PET-OMat-S (machine-learned potential) run on Ag2 Co1 Pb1 (space group Fm-3m) (remark: not the ground state) finished: average volume per atom = 19.1 Å³/atom
r2SCAN run on Al5 Co1 W2 (space group P4/mmm) finished: net magnetization = 0.24 μB/atom
PBE run on HgPbSSe (space group P3m1) finished: formation energy per atom = -0.28 eV/atom
r2SCAN run on Ge3 Sn1 Te4 (space group C2/m) finished: calculated smallest valence-to-conduction band gap at the same k-point = 0.217 eV
MACE-MPA-0 (machine-learned potential) run on Sn3GeSi2N8 (space group Pm), +1.2% biaxial strain in the (001) plane finished: energy difference ΔE with respect to the unstrained lattice = 2.573 meV/atom, mean in-plane stress σ_∥ (positive = tensile) = 2.493 GPa
PBEsol run on NiS (space group P4/nmm), at 2 GPa (remark: doubtful) finished: average DOS within approximately ±0.2 eV of the Fermi level = 1.058 states/eV per atom
EAM (force field) run on Fe6 Ni1 Pt1 (space group P4/mmm), uniaxial [110] strain of -1.5% (remark: doubtful: it relaxed to a cell whose proportions differ from the given one's by over 8%) finished: average volume per atom = 11.5 Å³/atom
PBEsol run on Rb2K3Cl5 (space group C2/m), -2% biaxial strain in the (001) plane finished: average volume per atom = 26.8 Å³/atom
PBE run on Gd1 Li1 O1 S1 (space group P4/nmm), +1% biaxial strain parallel to (001) finished: out-of-plane strain normal to (001) = -0.747 %
SCAN run on Al1 Bi1 Fe2 O6 (space group R3), uniaxial [0001] strain of +0.75% finished: net magnetization = 0.00 μB/atom
PBE run on Ge1 Pt4 Sn1 (space group P-6m2) finished: average volume per atom = 16.9 Å³/atom
RPBE run on As2 Cd1 Si1 (space group P3m1) finished: average DOS within approximately ±0.2 eV of the Fermi level = 0.360 states/eV per atom, mean Fermi speed = 3.835 10⁵ m/s
PBE run on BaFe2HfO6 (space group R3), +1% biaxial strain in the (10-10) plane finished: largest local magnetic moment (spin contribution) = 3.746 μB, energy difference ΔE with respect to the unstrained lattice = 1.291 meV/atom, mean in-plane stress σ_∥ (positive = tensile) = 1.712 GPa
SevenNet-0+D3(BJ) (machine-learned potential) run on Ca2 F1 N1 (space group P-3m1) finished: G_VRH = 22.28 GPa, Young's modulus (Voigt–Reuss–Hill average) = 60.27 GPa, second-order elastic constant C11 = 139.9 GPa, second-order elastic constant C12 = 52.62 GPa, second-order elastic constant C13 = 14.93 GPa, second-order elastic constant C33 = 169.2 GPa
PBEsol run on Bi3 Sb1 (space group R3m), +1.5% biaxial strain parallel to (0001), zero out-of-plane strain finished: energy difference ΔE with respect to the unstrained lattice = 5.111 meV/atom, mean in-plane stress σ_∥ (positive = tensile) = 1.598 GPa
PBEsol run on Au3 Sb1 (space group Pmmn) finished: ρ = 15.58 g/cm³, avg. NN distance r_NN = 2.898 Å, unit-cell parameter a = 4.774 Å, unit cell dimension b = 5.822 Å, c lattice constant = 5.465 Å, minimum nearest-neighbour distance for Au = 2.886 Å
PBEsol run on As1 Ba1 P1 Pd2 (space group P4mm), applied [001]–[100] shear of +1.5% finished: average DOS within approximately ±0.2 eV of the Fermi level = 0.395 states/eV per atom, energy difference ΔE with respect to the unstrained lattice = 0.378 meV/atom, shear stress = 0.419 GPa
LDA run on cubic BaCl2, uniaxial [001] strain of +1.5% finished: lowest zone-centre optic mode frequency (negative when imaginary) = 141.8 cm-1, average high-frequency dielectric constant = 3.122
revTPSS run on YSc2In3N6 (space group C2/m), +1.5% biaxial strain in the (010) plane finished: calculated band gap = 1.67 eV
PBE run on Au2 Cu2 In3 Sn1 (space group Pmm2) finished: unit-cell parameter a = 3.717 Å, unit cell dimension b = 4.214 Å, c lattice constant = 10.37 Å, ρ = 10.06 g/cm³, avg. NN distance r_NN = 2.745 Å, minimum distance from Cu to its nearest neighbors = 2.572 Å
PBEsol run on IrCu (space group P-6m2), -1.5% uniaxial strain along [1-100] finished: average transverse strain = 0.491 %
vdW-DF run on Li1 Na1 Nb2 O6 (space group R3) (remark: doubtful: it includes the strain energy of another functional's geometry) finished: formation energy per atom = -2.74 eV/atom
optB88-vdW run on Ca1 O6 Pb1 Ru2 (space group I-42m) finished: average volume per atom = 12.2 Å³/atom
PBE run on Nb1 O4 V1 (space group Cmmm), +2.25% biaxial strain parallel to (001) (remark: not the ground state) finished: largest local magnetic moment (spin contribution) = 1.180 μB
PBE run on Pb4 S1 Se1 Te2 (space group Pmm2), -1.6% biaxial strain parallel to (010) (remark: doubtful) finished: electron effective mass = 0.15 m_0
GLLB-SC run on Cd4 S1 Se1 Te2 (space group Pm), under 2 GPa pressure finished: directionally averaged hole effective mass (harmonic mean) = 0.507 m_0
PET-MAD-S 1.6 (machine-learned potential) run on PbSi3C4 (space group Amm2) finished: formation energy per atom = 0.33 eV/atom
PBEsol run on Al1 Fe3 Si1 (space group Pm-3m) finished: average volume per atom = 14.0 Å³/atom
PBE run on Ag1 Au2 Cu1 Sn2 (space group Immm), uniaxial [001] strain of -1.5% finished: distance from tin to the furthest atom in its first coordination sphere = 3.058 Å
LDA run on B2 TaRu (space group Pm-3m) finished: average DOS within approximately ±0.2 eV of the Fermi level = 1.560 states/eV per atom
PBEsol run on Ag1 Mn3 Zn2 (space group Cmmm) finished: net magnetization = 1.60 μB/atom
PBE run on Au1 In1 Mn2 (space group P4/mmm), -1% biaxial strain parallel to (110) finished: net magnetization = 0.00 μB/atom